Calculated properties

Q: What does r²SCAN give for Y4N3F3 [R32] (NSP calculation)?
A: The volumetric mass density is 4.77 g/cm³ and the atomisation energy per atom is 6.09 eV per atom.

Q: What does r²SCAN give for Pd9Zn3B [P-3m1]?
A: The bulk modulus B is 167 GPa.

Task: estimate the r²SCAN result for Cs(H2S)(SeH) [Cm].
Answer: self-trapping energy EST of a hole 0.83 eV and self-trapped hole (STH) level above Ev 2.49 eV

Q: What does HSE give for ordered Ge0.75Si0.25O2 [P3_221]?
A: The average volume per atom is 13.8 Å³ per atom.

Q: What does r²SCAN give for orthorhombic perovskite sodium uranate(V)?
A: The elastic shear modulus is 58 GPa and the Young's modulus is 144 GPa.

Q: What does HSE06, as a correction to r2SCAN+U+rVV10 give for MnAlReO7 (0001) [P-3]?
A: The IP_HSE06 is 8.84 eV and the HSE06 electron affinity of the most stable surface is 5.13 eV.

Q: What does the study of a defect in HSE06 (with r2SCAN+rVV10's lattice and size correction) give for I on Te's site in MoTe6O6F30 [P-1]?
A: The HSE06 defect acceptor level above the VBM is 2.85 eV, the deepest defect energy level above the VBM or below the CBM, whichever is closer (DFT-HSE06) is 1.62 eV and the HSE06 dopant donor ionization energy EC − ED is 1.62 eV.

Q: What does r2SCAN+rVV10 give for Ag6(SO4)(SeO4)F2 [F-43m]?
A: The magnetic moment per atom is 0.00 μB per atom.

Q: What does r²SCAN give for the (010) surface of LaScW2N6 [C2/c]?
A: The surface energy σ is 1.16 J m⁻².

Q: What does r2SCANh give for Ag16Hg7PdGe8S32 [P1]?
A: The ΔEf is -0.32 eV per atom.

Q: What does r²SCAN give for CsNaZr6Co2P4S4 [R-3m]?
A: The E_compound − E_competing phases is 12 meV atom⁻¹ and the D(EF) is 0.21 per eV per atom.

Task: estimate the an optimally tuned hybrid with spin-orbit coupling result for bismuth arsenate [P2_1/c].
Answer: theoretical bandgap 4.92 eV

Task: estimate the r2SCAN+U result for Rb4Ni11O24 [P-1].
Answer: theoretical bandgap 0.93 eV

Task: estimate the r²SCAN result for LaSn [Pnma] (elements: metals).
Answer: minimum swap energy ΔE_swap over pairs of unlike atoms 3.39 eV

Task: estimate the r²SCAN result for Rb2C2O4 [Pbam].
Answer: bulk modulus B 32 GPa

Task: estimate the r2SCAN+U result for La16Ni7VO24F16 [P1].
Answer: average volume per atom 13.5 Å³ per atom

Q: What does r²SCAN give for the (210) surface of TbCu4Cd [F-43m]?
A: The surface energy σ is 1.60 J m⁻².

Q: What does HSE give for PbMo6O12 [I4/m]?
A: The volumetric mass density is 7.28 g/cm³.

Q: What does r2SCAN+rVV10 give for CaAgSF [Pccm]?
A: The magnetic moment per atom is 0.00 μB per atom.

Task: estimate the r2SCAN+rVV10 result for Pt2BiSb [Pbcm].
Answer: average volume per atom 21.7 Å³ per atom

Task: estimate the HSE result for CsNd2CuSe4 [Cmcm] (remark: 4f moments left out).
Answer: magnetic moment per atom 0.00 μB per atom

Task: estimate the r2SCAN+U result for a neutral Fe monovacancy (V_Fe) in iron aluminate [Pm] (Fe-rich conditions).
Answer: E_f 1.29 eV

Q: What does r²SCAN give for InAlO3 [P6_3/mmc] (temperature: 300, carriers: electrons, doping: 19)?
A: The longitudinal elastic modulus (AMSET input) is 339 GPa.

Q: What does r2SCAN+rVV10 give for the (001) surface of tetragonal CsAuI3 perovskite [I4/mmm]?
A: The surface energy σ is 0.24 J m⁻².